formula, system, theory, remark, length of the shortest adsorbate-to-surface O-Ti bond [Å], largest-magnitude change in O-O bond length on adsorption (signed) [Å]
"O3 on O-capped TiN(111), one full O layer on the next layer's N sites", "undissociated, 1.08 molecules/nm²", r²SCAN+rVV10, "an idealized termination; at best metastable, as a reacted form is lower in r2SCAN+rVV10; a bond of the surface opens", 1.88, 0.193